DFT results

the reaction TiCl3* → TiCl2* + Cl* on Si-terminated C54-TiSi2(111) precovered with 13.2 Si per nm², 1.36 nm² cell by RPBE//rev-vdW-DF2 (remark: the search may have missed a lower arrangement of the layer; the clean surface's value is doubtful) => energy of the transition state less that on the clean surface, both relative to the gas 0.52 eV
Ir(CO)$_2$ on the (211) surface of iridium by rev-vdW-DF2 => net Bader charge on the adsorbate -0.12 e, work function change on adsorption (one adsorbate per 1.09 nm²) 0.43 eV, highest harmonic wavenumber of the adsorbate 1994 cm-1
α-cristobalite SiO$_2$(101) slab with 4.9 single Si–OH groups per square nanometer of surface, reaction O-H* + GeMe4 → O-GeMe3* + CH4 (first ligand exchange), cell area 1.63 nm² by transition-state theory on HSE06-D3(BJ)//r2SCAN+rVV10 with a CCSD(T) cluster correction (remark: r2SCAN+rVV10 missed its lab check on barriers) => log10 of the rate of crossing the barrier in s⁻¹ (from the gas at 1 Torr, per free site, 100 °C) -17.8, log10 of the rate of crossing the barrier in s⁻¹ (from the gas at 1 Torr, per free site, 200 °C) -13.8, log10 of the rate of crossing the barrier in s⁻¹ (from the gas at 1 Torr, per free site, 300 °C) -11.1, log10 of the rate of crossing the barrier in s⁻¹ (from the gas at 1 Torr, per free site, 400 °C) -9.3, log10 of the rate constant of crossing the barrier in s⁻¹ (from the adsorbed state, 100 °C) -13.2, log10 of the rate constant of crossing the barrier in s⁻¹ (from the adsorbed state, 200 °C) -7.9
CH$_3$CH$_2$CH$_2$CH$_2$(ads) on Si-terminated WSi$_2$(112), tetragonal phase by r2SCAN+rVV10//rev-vdW-DF2 (remark: the same calculation in rev-vdW-DF2 missed its lab check) => formation energy (against CH4(g) and H2(g)) 1.44 eV
SiH$_2$Cl(ads) on hex. MoSi$_2$(10$\bar{1}$1) (Si-term.) by rev-vdW-DF2 (remark: a pose with a barely broken bond is lower; some starts fell apart, so it may be short-lived) => net Bader charge on the adsorbate -0.36 e, work function change on adsorption (one adsorbate per 1.07 nm²) 0.07 eV, highest harmonic wavenumber of the adsorbate 2074 cm-1
W substituting for In, with extra H, close to the interface of amorphous Al$_2$O$_3$ with bixbyite-type In$_2$O$_3$(001), in bixbyite In$_2$O$_3$, 0.9 Å from interface 1 by HSE06 hybrid DFT (remark: one site in one model; this method missed its lab check) => isotropic W-183 hyperfine coupling of the atom with the most spin (charge state 0) -137.9 MHz
single W atom on Se-deficient freestanding monolayer GaSe, one Se atom removed from the top surface by HSE06+rVV10 on r2SCAN+rVV10 geometries (remark: the same calculation in r2SCAN+rVV10 missed its lab check) => binding energy (at its deepest site, against the free atom, positive if bound) 6.62 eV, energy relative to the free atom (at the transition state for passing through) -1.34 eV, energy relative to an adatom on the pristine sheet (at its deepest site) -5.63 eV, energy relative to an adatom on the pristine sheet (at the transition state for passing through) -0.34 eV
nitrided SiO2 on Si(001), Si atom (bonded to 3 O at 1.61 to 1.63 Å and 1 N at 1.72 Å; 0.9 Å into the amorphous SiO2 from the interface) in a stack by r2SCAN ΔSCF on HSE06 geometries (remark: atoms' shifts narrowly missed their lab check; one small model of the interface; the frozen core made Si's shifts 12% too large in test molecules; includes this model's interface dipole) => core-level Si 2p binding-energy shift (relative to the mean line inside the Si) 3.59 eV
intermetallic Hf$_5$Ir$_3$ [P6$_3$/mcm, no. 193], crystal structure from r2SCAN by r2SCAN + Boltzmann transport with a constant mean free path (remark: not checked against measurements) => transverse orbital magnetoresistance Δρ/ρ (averaged over three axes, with field times mean free path at 100 T nm) 5.2 %, transverse orbital magnetoresistance Δρ/ρ (averaged over three axes, with field times mean free path at 1000 T nm) 92 %, longitudinal orbital magnetoresistance Δρ/ρ (averaged over three axes, with field times mean free path at 100 T nm) 2.4 %, longitudinal orbital magnetoresistance Δρ/ρ (averaged over three axes, with field times mean free path at 1000 T nm) 27 %
bare (0001) face of ruthenium, reaction Ru(EtCp)2 → C14H17Ru* + H* (by C-H scission; Ru(EtCp)2 = bis(ethylcyclopentadienyl)ruthenium) at a full inhibitor layer of acetic acid (bound by AcOH → C2H3O2* + ½ H2; 7.6 per nm²), less one molecule per cell,, surface cell area 1.57 nm² by r2SCAN+rVV10 => Bader charge of the reacting Ru atom at the transition state 0.09 e, Bader charge of the reacting C atom at the transition state -0.12 e, Bader charge of the reacting H atom at the transition state 0.03 e
gas-phase dissociative ionization e⁻ + AsCl2(NEt2) → AsCl2 + NEt2⁺ (rearranged) + 2 e⁻ by r2SCAN-D4//ωB97X-D3(BJ) (remark: not checked against measurements) => thermochemical threshold energy at 0 K 7.56 eV
otherwise H-covered Si(110), band of the Si-H stretch of SiH3 bonded to Si (one mode per cell) at the reacting site after the step SiH3Cl(g) → SiH3* + Cl* (at two bonded surface atoms (bare Si and bare Si)), 1.3 nm² cell by r2SCAN+rVV10 (remark: not checked against measurements; this method's intensities are noisy on Si and Ge, and weak ones by twofold or more; the product may have lower forms) => infrared intensity (per cell, field normal to the surface) 0.0 km/mol
amorphous WO$_3$ slab with a surface OH density of 4.1 per nm², modeling the native oxide on tungsten, reaction O-H* + Ru(tmm)(CO)3 → O-Ru(CO)3(tmm·H)* (Ru(tmm)(CO)3 = tricarbonyl(trimethylenemethane)ruthenium) at a full inhibitor layer of butylphosphonic acid (bound by BuPO3H2 + OH* → PC4H10O3* + H2O; 1.4 per nm²), less one molecule per cell,, surface cell area 1.46 nm² by optB88-vdW//r2SCAN+rVV10 (remark: not checked against measurements; from a constrained structure, not a true saddle; one patch of a glass that a learned potential made) => transition-state energy (relative to the separated reactants) -0.24 eV, activation barrier (from the adsorbed state) 0.67 eV, shift of the transition-state energy by the inhibitor (inhibited less uninhibited surface, each at its best site) -0.36 eV
elementary step Ir(C$_2$H$_5$)(CO)$_3$* → Ir(CO)$_3$* + C$_2$H$_5$* on IrAl(110) with mixed Al/Ir termination by harmonic transition-state theory on RPBE//rev-vdW-DF2 => log10 of the forward rate constant in s⁻¹ (200 °C) -0.8, log10 of the forward rate constant in s⁻¹ (300 °C) 1.5, log10 of the forward rate constant in s⁻¹ (400 °C) 3.1, log10 of the backward rate constant in s⁻¹ (300 °C, per site at unit coverages) -0.9
hexagonal Laves phase HfAl$_2$, crystal structure from r2SCAN by r2SCAN + Boltzmann transport with a constant mean free path (remark: not checked against measurements) => transverse orbital magnetoresistance Δρ/ρ (averaged over three axes, with field times mean free path at 100 T nm) 7.1 %, transverse orbital magnetoresistance Δρ/ρ (averaged over three axes, with field times mean free path at 1000 T nm) 160 %, longitudinal orbital magnetoresistance Δρ/ρ (averaged over three axes, with field times mean free path at 100 T nm) 3.4 %, longitudinal orbital magnetoresistance Δρ/ρ (averaged over three axes, with field times mean free path at 1000 T nm) 34 %
amorphous InGaZnO4 (cooled at 3 K/ps), O atom (bonded to 1 In, 1 Ga and 2 Zn; 3.17 Å from the defect) at interstitial H (charge -1; as a hydroxyl; nearest metals Ga at 2.4 Å, Zn at 2.5 Å, Zn at 2.9 Å, Zn at 2.9 Å and Ga at 3.1 Å) by HSE06 on r2SCAN geometries (remark: such values missed their lab check; a learned potential made the glass; metals trap two of the electrons, and in HSE06 such forms are almost never as stable as charge +1) => quadrupole coupling C_Q of ¹⁷O -3.35 MHz
GdScO$_3$ perovskite, monodomain Pnma phase, (001) film biaxially strained by 0%, pseudocubic setting with a ≤ b, fixed-strain response at 0 K by r2SCAN+rVV10 with PBEsol's Born charges and ε∞ (remark: not checked against measurements; functionals give different space groups) => lowest principal static permittivity 21.4, middle principal static permittivity 24.9, highest principal static permittivity 27.1
free-standing (001) slab of polar orthorhombic (Pca21) Hf$_{0.5}$Zr$_{0.5}$O$_2$ with 2 cation layers, polar c axis, alternating Hf and Zr planes, relaxed in-plane lattice parameters, as-cut areas used, clean surfaces labeled by the as-cut polarization by PBEsol on r2SCAN+rVV10 geometries (remark: not checked against measurements) => energy of the crystal that it was cut from relative to the bulk monoclinic (P21/c) phase 55.8 meV per cation
dissociation of aqueous [TiF$_2$(OH)$_2$(H$_2$O)$_2$] into H⁺ and [TiF$_2$(OH)$_3$(H$_2$O)]⁻ by ωB97M-V/SMD//B3LYP-D4 with 12 explicit outer waters plus a DLPNO-CCSD(T) correction found without them (remark: the same calculation in ωB97M-V/SMD missed its lab check; the method's mean absolute error on like measurements is 1.9 log units) => pKa at 25 °C 7.6
reaction Ni(acac)2* + H* → Ni(acac)* + Hacac* on Ni/Si-terminated NiSi(111) precovered with 2.6 H per nm², 1.54 nm² cell, Hacac: acetylacetone (enol), acac: acetylacetonate by optB88-vdW//rev-vdW-DF2 (remark: the same calculation in rev-vdW-DF2 missed its lab check on clean surfaces' barriers; the layer rearranges into a higher form than its reference, and a lower one may exist; only an estimate, as no saddle converged) => activation barrier from the separately adsorbed reactants 1.26 eV
MoH$_2$(ads) on β-Mo$_2$N(001) (Mo/N-term.) by optB88-vdW//rev-vdW-DF2 (remark: the same calculation in rev-vdW-DF2 missed its lab check) => formation energy (against Mo(s) and H2(g)) 0.34 eV
free-standing (110) film of 8 cation layers cut from zinc blende (F-43m) GaN, indexed with a = 4.5 Å, b = 4.5 Å, c = 4.5 Å, no adsorbates by r2SCAN+rVV10 (remark: not checked against measurements) => mean bond length of N bound to 3 cations (at the surface) 1.88 Å, mean Bader charge of N bound to 3 cations (at the surface) -1.52 e
a-In–Ga–Zn–O with cation ratio In:Ga:Zn = 1:1:2, O atom (bonded to 4 Zn at 1.93 to 2.08 Å), defect-free quenched configuration #5 by HSE06 on r2SCAN geometries (remark: such values missed their lab check; a learned potential made the glass) => quadrupole coupling C_Q of ¹⁷O 1.74 MHz
Ti–Bi pair (neutral atoms, isolated), lowest state found, E(AB) − E(A) − E(B) by scalar-relativistic Hartree-Fock (remark: not checked against measurements) => interaction energy (0.3 Å apart) 10239.0 eV, interaction energy (0.35 Å apart) 6857.6 eV, interaction energy (0.4 Å apart) 4701.0 eV, interaction energy (0.45 Å apart) 3334.4 eV, interaction energy (0.5 Å apart) 2437.9 eV, interaction energy (0.6 Å apart) 1366.8 eV
a-Ta$_2$O$_5$ slab with 4.7 surface OH per nm², reaction O-H* + MoO2Cl2 → O-MoO2Cl* + HCl, cell footprint 1.27 nm², gas pressure set to 10 Pa by transition-state theory on r2SCAN+rVV10 (remark: this method missed its lab check on sticking probabilities; a higher saddle may lie on the way; a lower path may exist; a proton moves first, over the path's highest saddle; includes a surface proton's move; one patch of a glass that a learned potential made; other bonds change too; the slab has a lower form; with estimated vibrations) => Arrhenius activation energy of the reaction from the adsorbed state (250 °C) 0.44 eV, log10 of the prefactor of the reaction from the adsorbed state in s⁻¹ (250 °C) 12.9, log10 of the rate constant of the reaction from the adsorbed state in s⁻¹ (250 °C) 8.6
O interstitial in amorphous In-Zn-O (In:Zn = 5:1), at a site where it rests at charge 0 as a peroxide ion, with O bonded to In at 2.19 Å, In at 2.26 Å, In at 2.37 Å, and O bonded to In at 2.18 Å, Zn at 2.20 Å, In at 2.23 Å, Fermi level at the conduction band minimum, against ½O2 by HSE06 hybrid DFT (remark: a learned potential made the glass; not checked against measurements, and a related check on crystals missed; one site in one model) => formation energy (charge 0) 0.65 eV, formation energy (charge -2) -0.37 eV
adsorbate-free Rh (111) facet, surface Rh atom (bonded to H and 9 Rh; level with the adsorbate-free surface's top heavy atom; one of 3 alike) beside the adsorbed product of the step OH* → O* + H* (earlier: OH is adsorbed alone), coverage = 1.01/nm2 by r2SCAN on r2SCAN+rVV10 geometries (remark: the product may have lower forms) => Bader charge of Rh (ground state) 0.01 e, Bader charge of Rh (with the core hole, counting its charge) -0.12 e, range of the initial-state Rh 3d5/2 shifts over the like atoms (highest less lowest) 0.10 eV
gaseous methylamine (MeNH2), C atom (bonded to 3 H and N), molecule in vacuo by r2SCAN ΔSCF on r2SCAN+rVV10 geometries => core-level C 1s binding energy (from the vacuum level, calibrated to one measured line) 291.61 eV, core-level C 1s binding-energy shift (relative to C bonded to 4 H in gaseous CH4) 0.77 eV, initial-state part of the C 1s shift (relative to C bonded to 4 H in gaseous CH4) 0.96 eV, final-state (screening) part of the C 1s shift (relative to C bonded to 4 H in gaseous CH4) -0.19 eV
bare Ge(001)-2×1 surface, reaction Si2H6(g) → SiH3* + SiH3* (dissociative adsorption; the two halves go to the two atoms of one dimer) at whichever two nearby dimer atoms give the lowest path (bare Ge and bare Ge), 2.56 nm² supercell by transition-state theory on r2SCAN+rVV10 (remark: this method missed its lab check on barriers; a lower path may exist) => log10 of the rate of crossing the barrier in s⁻¹ (from the gas at 1 Torr, per free site, 300 °C) -1.5, log10 of the rate of crossing the barrier in s⁻¹ (from the gas at 1 Torr, per free site, 400 °C) -1.0, log10 of the rate of crossing the barrier in s⁻¹ (from the gas at 1 Torr, per free site, 500 °C) -0.6, log10 of the rate constant of crossing the barrier in s⁻¹ (from the adsorbed state, 300 °C) 5.0, log10 of the rate constant of crossing the barrier in s⁻¹ (from the adsorbed state, 400 °C) 6.1, log10 of the rate constant of crossing the barrier in s⁻¹ (from the adsorbed state, 500 °C) 7.0
H-transfer step from adsorbed CH$_3$CH$_2$OH to the Ni(111) surface, CH$_3$CH$_2$OH* → CH$_2$CH$_2$OH* + H* by rev-vdW-DF2 (remark: not checked against measurements) => reaction energy (each species adsorbed separately) 0.13 eV
monoclinic ZrO2 [P21/c], interstitial B, in the lowest form on its migration path by r2SCAN meta-GGA (remark: a rival form or path lies close; not checked against measurements) => relaxation volume (charge +3, Fermi level at the valence band top) 5.3 Å³, relaxation volume (charge +3, Fermi level at the conduction band bottom) 5.6 Å³
the reaction Mo(cyclo[CCHCHCHCH])(Cp)* → Mo(Cp)* + cyclo[CCHCHCHCH]* on Mo(111) by rev-vdW-DF2 => Mo-C distance in the transition state (breaking bond) 2.65 Å, magnitude of the transition state's imaginary frequency (rigid slab) 120 cm-1, net Bader charge on the adsorbate in the transition state -1.62 e, zero-point correction to the forward barrier -0.07 eV